Simulation summary

clean CoSi2(111) with the surface stacking sequence Si/Co/Si, surface Co atom (bonded to 7 Si, and to Hf of the adsorbate; 0.6 Å below the adsorbate-free surface's top heavy atom; one of 3 alike) beside intact adsorbed Hf(NMe2)4, θ = 0.91 nm⁻²
functional: r²SCAN+rVV10
shortest bond length Co-Si: 2.26 Å
longest bond length Co-Si: 2.34 Å
bond length Co-Hf (to the adsorbate): 3.20 Å